Calculated properties

Calculations on BaYAu₂Sb₂ (P3̄m1, no. 164) with r2SCAN+rVV10 yield a field gradient Vzz (Au) of 25.7 ×10²¹ V/m², a field gradient's asymmetry (Au) of 0.00, a quadrupole coupling size (Au) of 340 MHz and a highest NQR line (Au) of 170 MHz.
With r2SCAN+rVV10, we obtain for the ferroelectric orthorhombic HfO₂(100)/orthorhombic CaSO₄(010) interface a work of separation of 0.84 J/m² and an interface dipole of 0.68 eV.
Calculations on Rb2AuTaS4 (Fddd) with r2SCAN+rVV10 yield a field gradient Vzz (Au) of -15.4 ×10²¹ V/m² and a field gradient's asymmetry (Au) of 0.21.
Calculations on Ba on Hf's site in Ba3Hf2O7 (I4/mmm) (in the growth that favours it most) with r2SCAN with HSE06 band edges yield a formation energy with Fermi level at valence band top (charge 0) of 4.24 eV, a formation energy with Fermi level at valence band top (charge -1) of 6.11 eV and a formation energy with Fermi level at valence band top (charge -2) of 7.81 eV.
With r²SCAN, we obtain for CaLaPt₂Zn₂ (P3̄m1, no. 164) a field gradient Vzz (Pt) of 26.0 ×10²¹ V/m² and a field gradient's asymmetry (Pt) of 0.00.
With r²SCAN, we obtain for NiIrPt₂ (Cmmm, no. 65) a quadrupole coupling size (Ir) of 51.4 MHz, a highest NQR line (Ir) of 28.1 MHz, a field gradient Vzz (Pt) of -2.35 ×10²¹ V/m² and a field gradient's asymmetry (Pt) of 0.31.
With HSE06, we obtain for Ba₃BiHf₂O₉ (P3̄m1, no. 164) a computed band gap of 1.27 eV.
Calculations on Mn₂Ga₂S₅ (P3̄m1, no. 164) with r2SCAN+rVV10 yield a rms displacement at 298 K (Ga, c) of 0.098 Å and a rms displacement at 298 K (S, c) of 0.095 Å.
With r2SCAN+SOC, we obtain for MnNi₁₂Sn₃ (P4/mmm, no. 123) a magnetic anisotropy constant of -0.045 MJ/m³ and a magnetic anisotropy energy of -0.0092 meV per magnetic atom.
With r2SCAN+rVV10 shifted to the HSE06 gap, we obtain for RbTlRuBr₆ (P312, no. 149) a direct absorption at 589 nm of 7.7 per μm and an efficiency of an ideal solar cell 0.5 μm thick by direct absorption of 19.3 %.
Calculations on V₄AuGaC₂ (P6̄m2, no. 187) with r²SCAN yield a field gradient Vzz (Au) of -19.6 ×10²¹ V/m², a field gradient's asymmetry (Au) of 0.00, a quadrupole coupling size (Au) of 259 MHz and a highest NQR line (Au) of 130 MHz.
With r²SCAN, we obtain for Mg₂Ir₂In (P4/mbm, no. 127) a quadrupole coupling size (Ir) of 189 MHz and a highest NQR line (Ir) of 94.5 MHz.
Calculations on La₂Co₂Ge (C2/c, no. 15) with r2SCAN+SOC yield an orbital moments (spins along [0.18 0 1], La) of -0.013 μB, an orbital moments (spins along [0.18 0 1], Co) of 0.070 μB, an orbital moments (spins along [1 0 0.04], La) of -0.003 μB and an orbital moments (spins along [1 0 0.04], Co) of 0.076 μB.
Calculations on a carbon interstitial in diamond cubic elemental silicon with HSE06 yield a zero phonon line (electron capture at charge +1) of 0.80 eV, a relaxation energy (electron capture at charge +1) of 0.14 eV, an emission peak if radiative (electron capture at charge +1) of 0.65 eV and an emission width at 300 K (electron capture at charge +1) of 0.24 eV.
With HSE06+SOC, we obtain for conduction electrons in SrTiSiO₅ (C2/c, no. 15) a Seebeck coefficient at 900 K (doping 1e+18 per cm³) of -816 μV/K, a Seebeck coefficient at 900 K (doping 1e+19 per cm³) of -617 μV/K, a Seebeck coefficient at 900 K (doping 1e+20 per cm³) of -419 μV/K and a Seebeck coefficient at 900 K (doping 1e+21 per cm³) of -222 μV/K.
With r2SCAN with hybrid band edges, we obtain for a-Ti₀.₈Si₀.₂O₁.₇₁N₀.₁₉ deposited on 4H-SiC (remark: a learned potential made the glass; this method failed a lab check: barrier for electrons) an electron barrier of -0.123 eV.
With r²SCAN, we obtain for KAlP₄O₁₂ (C2/m, no. 12) (at 300 K) a lattice thermal conductivity of 2.1 W/(m K), an isotopically pure lattice thermal conductivity of 2.1 W/(m K), a lattice thermal conductivity in 100 nm grains of 1.9 W/(m K), a lattice thermal diffusivity of 1.2 mm²/s and a heat capacity weighted anharmonic linewidth percent of frequency of 2.1.
With r²SCAN, we obtain for Sc4IrIn3 (P4/mmm) a field gradient Vzz (Ir) of 6.22 ×10²¹ V/m², a field gradient's asymmetry (Ir) of 0.00, a quadrupole coupling size (Ir) of 123 MHz and a highest NQR line (Ir) of 61.4 MHz.
Calculations on Ag₃Sn₂Si₃P₆ (I4̄3m, no. 217) (at 300 K) with r²SCAN yield a frequency below which heat is carried (50%) of 39 cm-1 and a frequency below which heat is carried (90%) of 221 cm-1.
Calculations on holes in RbCu₂Br₃ (Cmcm, no. 63) with HSE06+SOC (remark: The holes are so heavy that they may hop rather than move in bands, which the calculation assumes) yield a highest power factor over relaxation time (300 K) of 7.2 ×10¹⁰ W/(m K² s), a highest power factor over relaxation time (600 K) of 10 ×10¹⁰ W/(m K² s) and a highest power factor over relaxation time (900 K) of 11 ×10¹⁰ W/(m K² s).
Calculations on CrAu₄ (I4/m, no. 87) with r2SCAN+SOC yield a magnetic anisotropy constant of -0.45 MJ/m³ and a magnetic anisotropy energy of -0.24 meV per magnetic atom.
Calculations on Cs₆Cl₅ (C2/m, no. 12) with r2SCAN+rVV10 shifted to the HSE06 gap yield a refractive index at long wavelengths of 1.88, an electronic permittivity of 3.54, a refractive index at 589 nm of 1.18, a birefringence at long wavelengths of 0.035, a birefringence at 589 nm of 0.148 and an onset of direct absorption at 1 per μm of 0.90 eV.
Calculations on CoIr₅Ga₄ (P4/mmm, no. 123) with r²SCAN yield a field gradient Vzz (Co) of 0.97 ×10²¹ V/m², a quadrupole coupling size (Co) of 9.81 MHz and a highest NQR line (Co) of 2.10 MHz.
Calculations on Cs₂OsO₅ (Fmm2, no. 42) with r2SCAN+rVV10 yield a field gradient Vzz (Os) of -41.9 ×10²¹ V/m² and a field gradient's asymmetry (Os) of 0.60.
Calculations on a chlorine-on-oxygen substitution next to a strontium-on-zirconium substitution in monoclinic zirconium oxide (P2₁/c, no. 14) with HSE06 (remark: Cl_O–Sr_Zr(+1) is lower with its parts further apart; the host may rearrange around Sr_Zr(0)) yield a binding energy (positive if they attract) (Cl_O(+1) + Sr_Zr(0) → Cl_O–Sr_Zr(+1)) of 0.59 eV.
Calculations on the In₀.₂₅Ga₀.₇₅P₀.₃₇₅Sb₀.₆₂₅/AlPSb (Sb content 68.75%) interface, (110) orientation, at the in-plane lattice constant of AlP₀.₃₁₂₅Sb₀.₆₈₇₅ with HSE06+SOC yield an electron barrier from the first layer into the second of 0.264 eV and a computed first layer's gap of 0.796 eV.
Calculations on sodium nickel carbonophosphate (P2₁/m, no. 11) (at 300 K) with r2SCAN+U yield a lattice thermal conductivity within one 100 nm grain (a) of 1.9 W/(m K), a lattice thermal conductivity within one 100 nm grain (b) of 2.3 W/(m K) and a lattice thermal conductivity within one 100 nm grain (c) of 1.8 W/(m K).
With r2SCAN+SOC, we obtain for holes in Bi₂TeSe₂ (R3m, no. 160) (remark: The undoped crystal's own electrons and holes change the coefficient by 10 μV/K or more up to 10¹⁸ per cm³ at 300 K, up to 10¹⁹ at 600 K and up to 10²⁰ at 900 K, and the second set's often at heavier doping and lower temperature too. Those values, of which some even have their sign reversed, hang on the gap, and on giving electrons and holes the same relaxation time. r2SCAN usually makes a gap too narrow. HSE06 gives these bands a gap of 0.05 eV) a Seebeck coefficient at 600 K (doping 1e+18 per cm³) of 9 μV/K.
Calculations on MoOs₃ (P6₃/mmc, no. 194) with r²SCAN yield a field gradient Vzz (Os) of -7.06 ×10²¹ V/m² and a field gradient's asymmetry (Os) of 0.21.
When Au on ZnS is measured, the Schottky barrier for electrons is 2 eV (300 K, vacuum cleaved, photoresponse). Calculations on a face-centered cubic Au(111) contact on cubic ZnS(111)A with r2SCAN+rVV10 with HSE06 band edges (remark: this method failed a lab check: a barrier's change between two metals on one substrate) yield an electron barrier of 2.08 eV and a hole barrier of 1.33 eV.
Calculations on lead carbodiimide (Pnma, no. 62) with r2SCAN+SOC yield a undoped conductivity over relaxation time (a, 900 K) of 0.00024 ×10¹⁸ per Ω m s, a undoped conductivity over relaxation time (b, 900 K) of 0.00011 ×10¹⁸ per Ω m s and a undoped conductivity over relaxation time (c, 900 K) of 0.00012 ×10¹⁸ per Ω m s.
With HSE06+SOC, we obtain for conduction electrons in FeRuTe₄ (P2/m, no. 10) a Seebeck coefficient at 300 K (doping 1e+18 per cm³) of -543 μV/K, a Seebeck coefficient at 300 K (doping 1e+19 per cm³) of -350 μV/K, a Seebeck coefficient at 300 K (doping 1e+20 per cm³) of -189 μV/K and a Seebeck coefficient at 300 K (doping 1e+21 per cm³) of -89 μV/K.